Computed values

Ba2CdBi2 in Cmc21, (100) facet, 7.5 Å slab
functional: PBEsol
CBM depth below vacuum: 3.37 eV

La3CuO6, (110) film, about 10 Å thick (on the ordered crystal's own axes), with Se for the outermost O
functional: OFR2
CBM depth below vacuum: 5.09 eV

Ca2AlGeAs in P21/m, (010) surface, 8.5 Å film
functional: HSE06
CBM depth below vacuum: 3.03 eV

YFBr2, neutral Y vacancy (VY) in a sheet, 36-atom host supercell
functional: r2SCAN
CBM depth below vacuum: 6.90 eV

ordered PbS0.4Se0.6 in Immm, (100) facet, 8.5 Å slab
functional: PBEsol
CBM depth below vacuum: 3.72 eV

Sc2Bi2Sb2Te9 in Cm, sheet, 1 layer
functional: rVV10
CBM depth below vacuum: 4.38 eV

MgBeZnTe3 in P3m1, (11-20) facet, 8.5 Å slab
functional: HSE06
CBM depth below vacuum: 2.94 eV

WMo2S6 in Cm, ultrathin sheet, 1L
functional: rev-vdW-DF2
CBM depth below vacuum: 4.45 eV

Cu2SnS3 in Cmc21, (110) facet, 11.4 Å slab
functional: HSE06
CBM depth below vacuum: 4.54 eV

ordered W0.25Mo0.75SeTe, neutral Mo-on-Se antisite (MoSe) (site 3 of 4) in a sheet, 72-atom host supercell
functional: HSE06
remark: doubtful
CBM depth below vacuum: 4.26 eV

Pt3SeS5, Cu substituting for Pt (CuPt) (next to 6 S) in a sheet, 1/9 substitution
functional: HISS
remark: doubtful
CBM depth below vacuum: 5.76 eV

Mn2NiO8 in P-3, ultrathin sheet, 1L
functional: HSE06
CBM depth below vacuum: 6.78 eV

Zr2Sn3S7Se3 in Cm, ultrathin sheet, 1L
functional: rVV10
CBM depth below vacuum: 5.51 eV

Ca3HfZr2N6 in C2/m, (100) facet, 7.0 Å slab
functional: PBEsol
CBM depth below vacuum: 2.59 eV

AuTe2Cl in Cm, (010) facet, 8.0 Å slab
functional: PBEsol
CBM depth below vacuum: 5.28 eV

Hg2Zn3Se4Te in R3m, (010) surface, 6.3 Å film
functional: HSE06
CBM depth below vacuum: 3.99 eV

LaBS3 in P21/m, (100) surface, 5.0 Å film
functional: HSE06
CBM depth below vacuum: 3.53 eV

L-Mg2NF, (001) facet, 7.5 Å slab
functional: PBEsol
CBM depth below vacuum: 2.38 eV

TeSe2, neutral Se vacancy in a sheet, 36-atom cell
functional: SG4
remark: doubtful: the cells may differ in a second way, such as a distortion that only some of them made, so their differences needn't come from the stated change
CBM depth below vacuum: 4.47 eV

LiNbO2 in R3m, (11-20) facet, 8.7 Å slab
functional: HSE06
CBM depth below vacuum: 2.44 eV

Cs2Li3At5 in C2/m, (010) surface, 7.2 Å film
functional: HSE06
CBM depth below vacuum: 1.98 eV

CsHg2InSe4 in I222, (010) facet, 12.6 Å slab
functional: r2SCAN
CBM depth below vacuum: 3.85 eV

Cs2AgCuO4 in Amm2, (010) facet, 5.2 Å slab
functional: r²SCAN+rVV10
CBM depth below vacuum: 1.78 eV

GaAl4As2Sb3 in Cm, (010) surface, 6.3 Å film
functional: HSE06
CBM depth below vacuum: 4.74 eV

Sr2ZnO2I2, sheet
functional: PBEsol
CBM depth below vacuum: 3.49 eV

Mg2Zn3S5 in I-4m2, (100) surface, 7.7 Å film
functional: r²SCAN+D3(BJ)
CBM depth below vacuum: 3.19 eV

CsHSe in P21/m, (010) surface, 11.1 Å film
functional: r2SCAN
CBM depth below vacuum: 1.24 eV

Hf3Zr2SSe9 in Cm, sheet, 2 layers
functional: rVV10
CBM depth below vacuum: 5.22 eV

Mg2ZnO3 in P4/nmm, (001) facet, 12.7 Å slab
functional: MS1
CBM depth below vacuum: 3.10 eV

ScSbTe3 in Pnma, (010) facet, 8.4 Å slab
functional: WC
CBM depth below vacuum: 4.16 eV

PbClBr in Pnma, (110) surface, 3.9 Å film
functional: HSE06
CBM depth below vacuum: 3.44 eV

CsScCdBr6 in P312, (11-20) facet, 3.5 Å slab
functional: HISS
CBM depth below vacuum: 2.49 eV